When a shorted capacitor of wurtzite Al0.67Sc0.33N (0001) on Mo(110) and under Ru(0001) (8 cation planes thick, ordered alloy with zigzag chains of the rarer cation, bcc Mo and hcp Ru strained to fit the film, abrupt single-domain model, polarized toward the top interface, at the interface that the polarization points away from) is calculated with r2SCAN+rVV10 (remark: not checked against measurements), the number of contacts per unit area between film N and electrode Mo atoms is 19.3 per nm², the shortest N(film)–Mo(electrode) distance is 2.06 Å, the mean contact distance between the film's nitrogen and the electrode's molybdenum atoms is 2.33 Å, the number of contacts per unit area between film Al and electrode Mo atoms is 13.3 per nm², the shortest Al(film)–Mo(electrode) distance is 2.66 Å and the mean contact distance between the film's aluminum and the electrode's molybdenum atoms is 2.92 Å.